First-principles data

Within rev-vdW-DF2, a 3-layer stack of α-In2Se3 (fourfold side down) in AbBcA CaAbC BcCaB stacking (stacking listed bottom to top, anions in uppercase) (remark: not checked against measurements; rough, as the gap is nearly or fully closed; sensitive to the choice of valence shells) is found to have an interlayer gap d between layers 1 and 2 from the bottom, measured between facing atomic planes of 3.037 angstrom and an interlayer gap d between layers 2 and 3 from the bottom, measured between facing atomic planes of 3.036 angstrom.
Within transition-state theory on HSE06-D3(BJ)//r2SCAN+rVV10 with a CCSD(T) cluster correction, the reaction N-H* + SiMe(OMe)3 → N-SiMe(OMe)2* + MeOH (first ligand exchange) on (0001) surface of β-Si3N4 covered with NH2 (6.0 nm⁻²) and NH (6.0 nm⁻²) (1.50 nm² surface cell) (remark: r2SCAN+rVV10 missed its lab check on barriers; a higher saddle may lie on the way) is found to have a log10 of the first-order rate constant in s⁻¹ for barrier crossing from the adsorbed state at 100 °C of -4.3, a log10 of the first-order rate constant in s⁻¹ for barrier crossing from the adsorbed state at 200 °C of -1.0, a log10 of the first-order rate constant in s⁻¹ for barrier crossing from the adsorbed state at 300 °C of 1.2 and a log10 of the first-order rate constant in s⁻¹ for barrier crossing from the adsorbed state at 400 °C of 2.7.
Within harmonic transition-state theory on optB88-vdW//rev-vdW-DF2, CH3CH(CH3)OH* → CH3C(CH3)OH* + H* on Mo(110) already carrying 5.3 × 10¹⁴ Br adatoms/cm² (1.12 nm² surface supercell) (remark: the same calculation in rev-vdW-DF2 missed its lab check on clean surfaces' barriers; the layer rearranges into a higher form than its reference, and a lower one may exist; may be too fast, as any rise to the separated fragments isn't counted) is found to have a decadic logarithm of the forward rate coefficient in s⁻¹ at 200 °C of -0.8, a decadic logarithm of the forward rate coefficient in s⁻¹ at 300 °C of 1.5, a decadic logarithm of the forward rate coefficient in s⁻¹ at 400 °C of 3.2 and a log10 γ (reaction probability per gas-phase collision with the surface, no blocking by the layer, 300 °C) of -8.6.
An ordered monolayer of the aminosilane C10H17NSi (O-H* + R-SiMe2(NMe2) → O-SiMe2R* + HNMe2, R = phenyl) on hydroxyl-terminated monoclinic HfO2(-111) (2.3 terminal + 2.3 bridging OH per nm²) (1-molecule cell, 2.29 molecules/nm²) was studied in rev-vdW-DF2 (remark: not checked against measurements), where its energy of reaction per attached molecule starting from the unfunctionalised substrate and the gas (negative if downhill) equals -1.17 eV and its energy change per unit area on reaction of the gas with the uncoated surface (negative if energy is released) equals -2.7 eV/nm².
the reaction SiH3CH3* → CH3* + SiH3* on Si-terminated IrSi(011) (axes b < a < c) precovered with 2.5 CH2CHCH2 per nm² (1.57 nm² surface supercell) was studied in r2SCAN+rVV10//rev-vdW-DF2 (remark: the same calculation in rev-vdW-DF2 missed its lab check on clean surfaces' barriers), where its activation energy from the adsorbed reactant equals 2.00 eV, its E_TS − E(gas-phase reactant) equals 1.69 eV and its transition-state energy relative to that on the clean surface, both referenced to the gas phase equals 0.68 eV.
An O atom (bonded to 4 In; 2.53 Å from the defect) at an O vacancy holding two H (charge 0; as two H on metals; the missing O was bonded to 2 In and 2 Zn; nearest metals Zn at 2.0 Å, In at 2.1 Å, Zn at 2.5 Å, In at 2.7 Å and In at 3.4 Å) in amorphous In-Zn oxide (In:Zn = 1:1) was studied in r2SCAN (remark: not checked against measurements; a learned potential made the glass; the structure isn't a minimum in HSE06; with the core hole its sign may differ), where its initial-state O 1s core-level binding energy shift relative to the O average in the defect-free film equals 0.23 eV and its initial-state chemical shift of the O 1s XPS binding energy from the same atom's defect-free value equals -0.09 eV.
atomic H adsorbed on Si-terminated NiSi2(111) precovered with 7.8 Cl per nm² (1.15 nm² cell) was studied in rev-vdW-DF2, where its net QTAIM charge on the adsorbate equals -0.35 e, its ΔΦ (after minus before adsorption) equals -0.03 eV and its highest harmonic vibrational frequency of the adsorbate equals 1747 cm⁻¹.
Within DD-PBE0 on HSE06 geometries, As on N's site next to Sc on Ga's site in wurtzite GaN in P63mc (charge +2, spin 1, about Cs symmetry, nucleus: Ga with 3 N at 1.89 to 1.91 Å and 1 As at 2.41 Å, 2.41 Å from the atom with the most spin, mean of 2 alike) is found to have a C_Q(⁶⁹Ga) of 52.0 MHz and a Voronoi atomic spin population ρ of 0.065 electrons.